According to RPA@PBEsol//r²SCAN+rVV10, the reaction HCl(g) → HCl(surface, split or whole) on clean (10-10) surface of AlN following HCl adsorption to a coverage of 1.1 molecules/nm² (0.93 nm² surface cell) (remark: not checked against measurements) has an average ΔE of reaction over the coverage range from zero to the present coverage of -3.30 eV.
According to RPBE//r²SCAN+rVV10, the reaction 1/2 O2(g) → O(surface) on initially bare Cu(110), after adsorbing 2.8 O per nm² (0.72 nm² cell) (remark: r2SCAN+rVV10 missed its lab check; a rebuilt layer, which a real surface needn't reach) has an average ΔE of reaction over the coverage range from zero to the present coverage of -1.41 eV and a mean differential reaction energy over the coverage step from 1.4 per nm² to this coverage of -1.67 eV.
According to rev-vdW-DF2//r²SCAN+rVV10, the reaction H(g) → H(surface) on Al(111) surface carrying 29.0 adsorbed hydrogen atoms per nm², with no termination before adsorption (0.83 nm² surface cell) (remark: r2SCAN+rVV10 missed its lab check; a rebuilt layer, which a real surface needn't reach) has an average ΔE of reaction over the coverage range from zero to the present coverage of -2.38 eV.
At the HSE06//r²SCAN+rVV10 level, the reaction HF(g) → HF(surface, split or whole) on rearranged form of fluorinated β-Ga2O3(010), with terminal F and bridging F, after adsorbing 0.7 HF per nm² (1.37 nm² cell) (remark: not checked against measurements; a rebuilt layer, which a real surface needn't reach) shows an average ΔE of reaction over the coverage range from zero to the present coverage of -0.68 eV.